Computed values

We ran r2SCAN+rVV10//rev-vdW-DF2 on Ru(0001): cyclo[CH<sub>2</sub>CH<sub>2</sub>CH<sub>2</sub>CHCH]* → cyclo[CH<sub>2</sub>CH<sub>2</sub>CHCHCH]* + H* (remark: the same calculation in rev-vdW-DF2 missed its lab check) and found that its energy barrier for the surface reaction from the adsorbed initial state is 0.23 eV and its E<sub>TS</sub> − E(gas-phase reactant) is -1.62 eV. We ran r2SCAN+rVV10//rev-vdW-DF2 on the elementary step MoOI<sub>3</sub>* + * → MoOI<sub>2</sub>* + I* on Mo<sub>3</sub>Si(110) with Si termination (remark: the same calculation in rev-vdW-DF2 missed its lab check) and found that its energy barrier for the surface reaction from the adsorbed initial state is 0.29 eV. We ran RPBE//rev-vdW-DF2 on the fragmentation of surface-bound Mo(HCl)NCl3 into surface-bound MoNCl3 and HCl on the (001) face of beta-Mo2N terminated by molybdenum and nitrogen (remark: only an estimate, as no saddle converged) and found that its energy barrier for the surface reaction from the adsorbed initial state is 0.02 eV. We ran rev-vdW-DF2 on dissociation of adsorbed CNH<sub>2</sub> into adsorbed NH<sub>2</sub> and adsorbed C on the Si-terminated (112) surface of tetragonal MoSi<sub>2</sub> (remark: this method missed its lab check) and found that its energy barrier for the surface reaction from the adsorbed initial state is 1.10 eV. We ran RPBE//rev-vdW-DF2 on CCHCCHCO* → CHCCHC* + CO* on Rh(111) and found that its energy barrier for the surface reaction from the adsorbed initial state is 0.61 eV. We ran RPBE//rev-vdW-DF2 on the reaction CH3CH(CH2)OH* → CH3C(CH2)OH* + H* on Mo(110) and found that its energy barrier for the surface reaction from the adsorbed initial state is 0.34 eV. We ran rev-vdW-DF2 on H loss from CH<sub>2</sub>CHC* to give CHCHC* and H* on the Si-terminated (210) facet of TiSi (axis convention b < c < a) (remark: this method missed its lab check) and found that its energy barrier for the surface reaction from the adsorbed initial state is 0.82 eV. When loss of one H from AlH<sub>2</sub>(N(CH<sub>3</sub>)<sub>3</sub>)* to form AlH(N(CH<sub>3</sub>)<sub>3</sub>)* and H* on Al-terminated RuAl(100) is calculated with optB88-vdW//rev-vdW-DF2 (remark: the same calculation in rev-vdW-DF2 missed its lab check), the energy barrier for the surface reaction from the adsorbed initial state is 0.93 eV. When the reaction HiPr-amd* → iPr-amd* + H* on Al/Co-terminated CoAl(110) (HiPr-amd: N,N'-diisopropylacetamidine, iPr-amd: N,N'-diisopropylacetamidinate) is calculated with RPBE//rev-vdW-DF2 (remark: the program warned about an electronic state; the reactant is unbound in this method, so this means little), the energy barrier for the surface reaction from the adsorbed initial state is 0.75 eV. We ran rev-vdW-DF2 on SiCl<sub>3</sub>I(ads) → SiCl<sub>3</sub>(ads) + I(ads) on Si-terminated RhSi(011) (MnP type, axes b < a < c) (remark: this method missed its lab check; only an estimate, as no saddle converged) and found that its energy barrier for the surface reaction from the adsorbed initial state is 0.19 eV and its E<sub>TS</sub> − E(gas-phase reactant) is -0.49 eV. We ran RPBE//rev-vdW-DF2 on the reaction Pt(cyclo[C(CH2)CHCHCHCH])* → Pt* + cyclo[C(CH2)CHCHCHCH]* on Si-terminated PtSi(011) (axes b < a < c) (remark: the saddle has no imaginary mode on a rigid slab; the top lies below the separated reactants or products) and found that its energy barrier for the surface reaction from the adsorbed initial state is 0.32 eV. We ran rev-vdW-DF2 on the reaction CHCHCHCC* → CHCHCH* + C2* on Al-terminated θ-CuAl2(001) (remark: this method missed its lab check) and found that its energy barrier for the surface reaction from the adsorbed initial state is 0.98 eV. We ran r2SCAN+rVV10//rev-vdW-DF2 on SiHBr* → SiH* + Br* on the Si/Ti-terminated C54-TiSi<sub>2</sub>(131) surface (lattice parameters a < b < c) (remark: the same calculation in rev-vdW-DF2 missed its lab check) and found that its energy barrier for the surface reaction from the adsorbed initial state is 0.06 eV. We ran RPBE//rev-vdW-DF2 on CHOH(a) → COH(a) + H(a) on the W(110) facet and found that its energy barrier for the surface reaction from the adsorbed initial state is 0.07 eV. When the elementary step Al(CH<sub>3</sub>)<sub>2</sub>ClF* + * → Al(CH<sub>3</sub>)<sub>2</sub>Cl* + F* on Al<sub>3</sub>Ta(110) with Al termination is calculated with rev-vdW-DF2 (remark: this method missed its lab check; the barrier may be too low, as DFT didn't follow the whole path), the energy barrier for the surface reaction from the adsorbed initial state is 1.02 eV. When the reaction CH3N(C)CCHN(CH2)CH2* → CH2N(CH2)CHC* + CH3NC* on Ni-terminated δ-Ni2Si(100) (axes b < a < c) is calculated with r2SCAN+rVV10//rev-vdW-DF2 (remark: the same calculation in rev-vdW-DF2 missed its lab check), the energy barrier for the surface reaction from the adsorbed initial state is 1.05 eV. When the elementary step *CH<sub>3</sub>O → *CH<sub>3</sub> + *O on the Ni/Si-terminated (010) facet of NiSi in the cell setting with b < a < c is calculated with rev-vdW-DF2 (remark: this method missed its lab check), the energy barrier for the surface reaction from the adsorbed initial state is 1.39 eV. We ran RPBE//rev-vdW-DF2 on CF<sub>3</sub>C(O)CC(O)CF(O)O* → CF<sub>3</sub>C(O)CCO* + OCFO* on Cu(111) and found that its energy barrier for the surface reaction from the adsorbed initial state is 0.33 eV. When the reaction TaI5* → TaI4* + I* on Si-terminated TaSi2(10-12) is calculated with optB88-vdW//rev-vdW-DF2 (remark: the same calculation in rev-vdW-DF2 missed its lab check; the saddle has no imaginary mode on a rigid slab; the saddle is mainly another motion than the bond's breaking; further bonds break past the saddle), the energy barrier for the surface reaction from the adsorbed initial state is 0.12 eV and the E<sub>TS</sub> − E(gas-phase reactant) is -2.49 eV. We ran optB88-vdW//rev-vdW-DF2 on the reaction Ta((CH3)3CNH)(NH2)* → Ta((CH3)3CNH2)(NH)* on N-terminated ε-TaN(10-11) (remark: the same calculation in rev-vdW-DF2 missed its lab check) and found that its energy barrier for the surface reaction from the adsorbed initial state is 1.78 eV.